Compound, Symmetry, Method, Principal component of the electric field gradient at the fluorine site [×10²¹ V/m²], EFG asymmetry parameter η at the F site
Hg2Br3F, C2/m, r²SCAN+rVV10, 10.9, 0.43